crystal	space group	case	theory	remark	result
gaseous Si(CF3)4	-	name: tetrakis(trifluoromethyl)silane	B2GP-PLYP-D3(BJ)//ωB97X-D3(BJ)	not checked against measurements; the ion is at best metastable	adiabatic ionization energy 11.70 eV
fluorine atom in an interstitial hole at the Σ5 (310)[001] symmetric tilt coincidence-site-lattice boundary in CsCl-structure IrAl	-	Γ = 1/0.85 atoms/nm²	RPBE	not checked against measurements	segregation energy from an interstitial site in bulk IrAl (negative if bound) (most stable site) -3.65 eV
hexagonal Ru	P63/mmc	migration of a substitutional Zn impurity atom into a neighboring V_Ru, 2.7 Å hop along (1, 1, 0) in fractional coordinates	PBEsol + a wind-force scattering model	the same calculation in r2SCAN missed its lab check; its sign is often wrong in transition metals	electron-wind coefficient K, the wind's effective charge times the resistivity (negative if pushed along the electron flow) (current along the jump) 36 μΩ cm
macedonite (PbTiO3)	-	P dopant on a Ti site (P_Ti)	DD-RSH-CAM	this method missed its lab check on levels	zero phonon line (hole capture at charge 0) 2.72 eV; relaxation energy (hole capture at charge 0) 1.19 eV; mean phonon energy (hole capture at charge 0) 75 meV; lower bound on the Huang Rhys factor (hole capture at charge 0) 15.9; classical barrier to nonradiative capture (hole capture at charge 0) 0.49 eV; emission peak if radiative (hole capture at charge 0) 1.53 eV